First-principles data

Crystal  Space group  System  experiment  Theory  Remark  Result
Co₂C  #58  under biaxial strain of -2.25% in the (001) plane, other dimensions fixed  -  LDA  -  density of states within about 0.2 eV of the Fermi energy 0.856 states/eV per atom
CrFe₂Pd₂  #139  -  -  GGA-PBEsol  doubtful; without LO-TO splitting  highest Γ-point phonon frequency 248 cm-1
C  Fd-3m  -  electronic permittivity 5.66 (diamond, square of optical refractive index), refractive index 2.417 (diamond, white light); C (graphite, P63/mmc): size of the birefringence 0.5 (single crystal)  r2SCAN+D3(BJ)-ATM  -  average electronic part of the relative permittivity 5.783; directionally averaged long-wavelength refractive index 2.405; birefringence n∥ − n⊥ relative to the optic axis 0.000
VWCuPt  #47  -  -  GGA-PBEsol  -  bulk resistivity at room temperature 34.0 μΩ·cm